r2SCAN gives Fe3Rh [P-6m2] a largest atomic moment of 3.05 μB, a magnetisation of 0.00 T, a size of the spin polarisation at Fermi level of 0.00 % and a lead of parallel spins over the best other order of -57 meV per magnetic atom. Experiment gives Fe0.75Rh0.25 (alloy) a saturation moment per atom of 2.39 μB (0 K).